amorphous SiO2 with 4.1 OH/nm², band of the skeletal bend at N bonded to two C and Si (mixed with the skeletal bend at Si bonded to two C, N and O; one mode per cell) at the reacting site after the step O-H* + SiMe3(NEt2) → O-SiMe2(NEt2)* + CH4, A_cell = 1.5 nm² | rev-vdW-DF2 (remark: such values missed their lab check in r2SCAN+rVV10; one small patch, and a learned potential made the glass; the product may have lower forms) | harmonic wavenumber: 518 cm-1